First-principles data

Calculations on Na$_{2}$Pd$_{5}$AlI$_{2}$Br$_{2}$ (I4/mmm, tetragonal) with r2SCAN+rVV10 yield a formation energy of -0.9 eV/atom. Calculations on Dy5Lu3Ir2In2 (F-43m) with DFT (PBEsol) yield a formation energy of -0.6 eV/atom. With r2SCAN meta-GGA, we obtain for CuSc$_{12}$Ti$_{12}$N$_{20}$ (Pm, monoclinic) (no spin) a formation energy of -1.8 eV/atom. With r2SCAN meta-GGA, we obtain for Zr6Nb2C7 (P4332) a formation energy of -0.9 eV/atom. Calculations on Mg3BN3 (P63/mmc) with r2SCAN meta-GGA yield a formation energy of -1.0 eV/atom. Calculations on FeTi$_{15}$O$_{32}$ (I$\bar{4}$m2, tetragonal) with r2SCAN+U yield a formation energy of -3.2 eV/atom. Calculations on Ba6Sb2O (I4/mcm) with r2SCAN meta-GGA yield a formation energy of -1.2 eV/atom. Calculations on ZrIr$_{2}$Zn (Fm$\bar{3}$m, cubic) with r2SCAN meta-GGA yield a formation energy of -0.7 eV/atom. With r2SCAN+rVV10, we obtain for Ba3GeO (Im-3) a formation energy of -1.5 eV/atom. With DFT (PBEsol), we obtain for Mg$_{3}$HfPd$_{4}$Cd$_{2}$ (C2/m, monoclinic) a formation energy of -0.6 eV/atom. Calculations on MgBe$_{3}$TeSe$_{3}$ (Pmn2$_{1}$, orthorhombic) with r2SCAN meta-GGA yield a formation energy of -0.9 eV/atom. Calculations on MgIn$_{4}$Al$_{2}$SiP$_{8}$ (P2, monoclinic) with r2SCAN+rVV10 yield a formation energy of -0.5 eV/atom. Calculations on Gd$_{2}$Ge$_{2}$O$_{7}$ (Fd$\bar{3}$m, cubic) with r2SCAN meta-GGA yield a formation energy of -2.8 eV/atom. Calculations on Hg$_{5}$Cd$_{5}$Te$_{2}$S$_{8}$ (Pmc2$_{1}$, orthorhombic) with r2SCAN+rVV10 yield a formation energy of -0.5 eV/atom. Calculations on CsNb$_{3}$O$_{8}$ (P$\bar{1}$, triclinic) with HSE06 hybrid DFT yield a formation energy of -2.7 eV/atom. With HSE06 hybrid DFT, we obtain for MgIn$_{2}$S$_{4}$ (I$\bar{4}$2m, tetragonal) a formation energy of -0.9 eV/atom. With r2SCAN meta-GGA, we obtain for Na3AuO2 (Ibam) a formation energy of -1.2 eV/atom. Calculations on AgSi$_{2}$H$_{2}$Br (P2$_{1}$/m, monoclinic) with r2SCAN meta-GGA yield a formation energy of -0.1 eV/atom. With r2SCAN meta-GGA, we obtain for Sc3Hf3C5 (C2/m) a formation energy of -0.8 eV/atom. With r2SCAN meta-GGA, we obtain for Tl$_{3}$InZr$_{2}$O$_{10}$ (P2$_{1}$/m, monoclinic) a formation energy of -2.0 eV/atom. Calculations on BaO (F$\bar{4}$3m, cubic) with r2SCAN+rVV10 yield a formation energy of -2.7 eV/atom. Experiment gives BaO (Fm-3m) a formation enthalpy of -548 kJ/mol, or -2.84 eV/atom (298.15 K). Calculations on Ac$_{2}$Sn$_{2}$O$_{7}$ (Fd$\bar{3}$m, cubic) with HSE06 hybrid DFT yield a formation energy of -2.6 eV/atom. With r2SCAN+rVV10, we obtain for Bi$_{2}$Se$_{2}$S (R$\bar{3}$m, rhombohedral) a formation energy of -0.4 eV/atom. Calculations on Na$_{2}$Zr$_{9}$C$_{6}$O$_{6}$ (C2/m, monoclinic) with r2SCAN meta-GGA yield a formation energy of -2.0 eV/atom.